At the r²SCAN+DMFT at 600 K level, trigonal KBa2CrNbReO9 [P3m1, No. 156] (double counting: following, bands: r2scan, kelvin: 600) shows a resistivity's change with a tenth of the assumed scattering rate of 45 % and a paramagnet's electronic thermal conductivity at 600 K by DMFT of 4.0 W/(m K).

According to r²SCAN+DMFT at 600 K with J = 1.2 eV and a fixed double counting, tetragonal Mn3SbN [P-4m2, No. 115] (j: 1.2, double counting: fixed, bands: r2scan, kelvin: 600) has a resistivity's change with a tenth of the assumed scattering rate of 12 % and a paramagnet's electronic thermal conductivity at 600 K by DMFT of 1.4 W/(m K).

At the r²SCAN+DMFT at 600 K with a fixed double counting level, kagome Fe3Sn2 [R-3m, No. 166] shows a resistivity's change with a tenth of the assumed scattering rate of 2 % and a paramagnet's electronic thermal conductivity at 600 K by DMFT of 7.3 W/(m K).

According to r²SCAN+DMFT at 600 K, SrLaRh2O6 [Pmn21] (double counting: following, bands: r2scan, kelvin: 600) has a resistivity's change with a tenth of the assumed scattering rate of 59 %.

At the r²SCAN+DMFT at 600 K with a fixed double counting level, MnAg2 [I4/mmm] shows a resistivity's change with a tenth of the assumed scattering rate of 10 %, a paramagnet's power factor at 600 K by DMFT of 23.7 μW/(cm K²) and a paramagnet's electronic thermal conductivity at 600 K by DMFT of 14.1 W/(m K).

At the r²SCAN+DMFT at 600 K level, CaLa3Rh4O14 [Pmma] shows a resistivity's change with a tenth of the assumed scattering rate of 36 % and a paramagnet's electronic thermal conductivity at 600 K by DMFT of 3.6 W/(m K).

According to r²SCAN+DMFT at 600 K with a fixed double counting, orthorhombic erbium cobalt silicide (ErCoSi) [Pnma, No. 62] has a resistivity's change with a tenth of the assumed scattering rate of 85 %.

According to r²SCAN+DMFT at 600 K with a fixed double counting, Co7Ni [P-6m2] (double counting: fixed, bands: r2scan, kelvin: 600) has a resistivity's change with a tenth of the assumed scattering rate of 34 % and a paramagnet's electronic thermal conductivity at 600 K by DMFT of 40.2 W/(m K).

According to r²SCAN+DMFT at 600 K with a fixed double counting, monoclinic dysprosium vanadium manganese boride (Dy4VMn3B16) [Pm, No. 6] (double counting: fixed, bands: r2scan, kelvin: 600) has a resistivity's change with a tenth of the assumed scattering rate of 56 %.

At the r²SCAN+DMFT at 600 K with a fixed double counting level, rhombohedral Fe2Co3NiGaSi [R3m, No. 160] (double counting: fixed, bands: r2scan, kelvin: 600) shows a resistivity's change with a tenth of the assumed scattering rate of 5 %, a paramagnet's power factor at 600 K by DMFT of 6.2 μW/(cm K²) and a paramagnet's electronic thermal conductivity at 600 K by DMFT of 9.6 W/(m K).

According to r²SCAN+DMFT at 300 K with a fixed double counting, Dy4VMn3BeB15 [Pm] (double counting: fixed, bands: r2scan, kelvin: 300) has a resistivity's change with a tenth of the assumed scattering rate of 44 % and a paramagnet's electronic thermal conductivity at 300 K by DMFT of 2.1 W/(m K).

At the r²SCAN+DMFT at 600 K with a fixed double counting level, tetragonal barium iron arsenide (BaFe2As2) [I4/mmm, No. 139] shows a resistivity's change with a tenth of the assumed scattering rate of 17 % and a paramagnet's electronic thermal conductivity at 600 K by DMFT of 5.8 W/(m K).